Calculated properties

Formula & Case & Theory & Remark & Base-10 logarithm of an upper limit to the limiting high-pressure rate constant k∞ in cm³ molecule⁻¹ s⁻¹ at 100 °C & Base-10 logarithm of an upper limit to the limiting high-pressure rate constant k∞ in cm³ molecule⁻¹ s⁻¹ at 200 °C & Base-10 logarithm of an upper limit to the limiting high-pressure rate constant k∞ in cm³ molecule⁻¹ s⁻¹ at 300 °C & Base-10 logarithm of an upper limit to the limiting high-pressure rate constant k∞ in cm³ molecule⁻¹ s⁻¹ at 400 °C \\
\hline
gas-phase reaction MoOF4 + Si(O)(OSiH3)2 → MoO(OSiF(OSiH3)2)F3 & second reactant: a molecular model of a silanone, which is an Si=O; surface modeled: silica & collision theory for hard spheres 5 Å across & not checked against measurements; no saddle was found, and the real rate may be far lower & -9.6 & -9.6 & -9.5 & -9.5 \\